Within r2SCAN, a (001) film of TaRh (about 11 Å thick ({0001} on the underlying hexagonal axes), with Co for the outermost Rh) (remark: doubtful: this method may have relaxed the cell to another structure than the given one) is found to have an electron work function of 4.33 eV.
Within PBEsol, a slab model of the (010) surface of La3RuSn (thickness ≈ 7 Å, indices referred to the ordered cell, Ce substituted for the outermost La) is found to have an electron work function of 2.66 eV.
The point defect P_Se (3-fold site) in a sheet of PtS2Se4Ta2 (25% P-doped) was studied in LDA (remark: doubtful), where its electron work function equals 5.73 eV.
Within SOGGA, the hexagonal CuSnZr (11-20) surface (P6_3mc, No. 186) (8.8 Å slab) is found to have an electron work function of 4.22 eV.
The (101) surface of Hf5MoRu4 (P4/mmm) (6.3 Å film) was studied in PBEsol, where its electron work function equals 3.85 eV.
the tetragonal CuGe2IrLa (100) surface (I-4m2, No. 119) (6.3 Å slab) was studied in r²SCAN+SOC, where its electron work function equals 3.63 eV.
the rhombohedral InSrZn2 (11-20) surface (R3m, No. 160) (6.6 Å slab) was studied in PBEsol, where its electron work function equals 3.47 eV.
the monoclinic S3Zr2 (010) surface (C2/m, No. 12) (21.4 Å slab) was studied in PBEsol, where its electron work function equals 4.22 eV.
the tetragonal Ir4MgSc5 (110) surface (P4/mmm, No. 123) (8.9 Å slab) was studied in PBEsol, where its electron work function equals 3.96 eV.
Within PBEsol, the (100) surface of InBi (P4/nmm) (4.9 Å film) (remark: doubtful) is found to have an electron work function of 4.08 eV.
the hexagonal N2NbTa (10-10) surface (P-62m, No. 189) (5.9 Å slab) was studied in PBEsol, where its electron work function equals 4.22 eV.
The (110) surface of Sc3RhGa2 (P4/mmm) (9.3 Å film) was studied in optB88-vdW, where its electron work function equals 3.63 eV.
the orthorhombic NbRh (100) surface (Pmma, No. 51) (13.6 Å slab) was studied in SG4, where its electron work function equals 4.18 eV.
Within r2SCAN, the (010) surface of Ag2AsSe3 (Imm2) (12.0 Å film) (remark: doubtful) is found to have an electron work function of 5.40 eV.
the cubic lutetium polonide (110) surface (Fm-3m, No. 225) (10.9 Å slab) was studied in r2SCAN, where its electron work function equals 3.33 eV.
Within LDA, the hexagonal Ni5Si (10-10) surface (P-62m, No. 189) (14.7 Å slab) is found to have an electron work function of 4.80 eV.
Within r²SCAN+D3(BJ)-ATM, the (100) surface of Sr3Al2SnGe (Imm2) (10.8 Å film) is found to have an electron work function of 3.51 eV.
Within r2SCAN, the tetragonal AgMgSn (110) surface (I4/mmm, No. 139) (4.5 Å slab) (remark: doubtful) is found to have an electron work function of 4.00 eV.
The (10-10) surface of W2Co3Ni3 (R32) (5.8 Å film) was studied in r²SCAN+rVV10, where its electron work function equals 4.63 eV.
A slab model of the (100) surface of AuCaGa2Pd (thickness ≈ 8 Å, indices referred to the ordered cell, Cd substituted for the outermost Au) was studied in r2SCAN, where its electron work function equals 3.95 eV.
A slab model of the (110) surface of lanthanum antimonide (approximately 15 Å thick, with Y on the outermost La sites) was studied in HSE03 (remark: doubtful), where its electron work function equals 3.86 eV.
Within HISS, a slab model of the (100) surface of Ta4W (thickness ≈ 7 Å, indexed as {210} in the underlying cubic cell) is found to have an electron work function of 4.16 eV.
the rhombohedral AgW6 (10-11) surface (R-3, No. 148) (7.8 Å slab) was studied in r²SCAN+rVV10, where its electron work function equals 4.38 eV.
The (010) surface of Sc6SiSe5 (C2/m) (5.7 Å film) was studied in PBEsol, where its electron work function equals 3.14 eV.